Calculated properties

Sr3CrTa2O9 (space group P-3m1); HSE06 hybrid DFT; largest sphere-integrated Cr moment magnitude 2.28 μ_B; largest sphere-integrated Ta moment magnitude 0.15 μ_B
tetragonal LiFeP (space group P4/nmm, #129); r2SCAN meta-GGA; principal component of the electric field gradient at the lithium site -0.07 ×10²¹ V/m²; (Vxx − Vyy)/Vzz at the Li site 0.01; Li quadrupolar coupling magnitude 0.064 MHz; highest NQR transition frequency for Li 0.032 MHz; principal component of the electric field gradient at the iron site -2.54 ×10²¹ V/m²; (Vxx − Vyy)/Vzz at the Fe site 0.39
monoclinic MnSc2TiO6 (space group P21/c, #14); r²SCAN+U; V/N 10.8 A^3/atom
KAgAmTe3 (space group Cmcm); r²SCAN+rVV10; formation enthalpy -0.94 eV/atom
triclinic Bi6ZnO4(AsO4)4 (space group P1, #1); r2SCAN meta-GGA; elastic modulus c11 119 GPa; elastic modulus c12 20.0 GPa; elastic modulus c13 41.6 GPa; elastic modulus c22 121 GPa; elastic modulus c23 49.6 GPa; elastic modulus c33 85.0 GPa
tetragonal ordered Cs0.5Li0.5Cl (space group P4/nmm, #129); r²SCAN+rVV10; me* 0.44 m_0
trigonal MgMnIrO6 (space group P-31c, #163); r²SCAN+U; magnetic moment 0.00 Bohr magnetons per atom
RbMnCrSe3 (space group P21/m); r²SCAN+rVV10; minimum manganese–selenium bond distance d_min 2.42 Å; minimum chromium–selenium bond distance d_min 2.49 Å; minimum rubidium–selenium bond distance d_min 3.37 Å
FeCo2Pt (space group I-4m2); r2SCAN meta-GGA; average Bader volume of Fe 10.2 Å^3; average Bader volume of Co 10.8 Å^3; average Bader volume of Pt 17.8 Å^3
orthorhombic Ba3TiBi3 (space group Cmce, #64); r²SCAN+rVV10; density of states at the Fermi level 0.38 per eV per atom
C13H8ClCuN5O (space group P21/m); r²SCAN+rVV10; n(N 2p) per atom summed over filled states 3.6; N 2p-band center vs. VBM (occupied states) -4.43 eV; n(H 1s) per atom summed over filled states 0.7; H 1s-band center vs. VBM (occupied states) -6.08 eV; n(Cl 3p) per atom summed over filled states 5.6; Cl 3p-band center vs. VBM (occupied states) -2.21 eV
tetragonal La5GeTe4 (space group I4/m, #87); r²SCAN+rVV10; interband imaginary permittivity ε″ at 3 eV 5.5; interband imaginary permittivity ε″ at 5 eV 9.9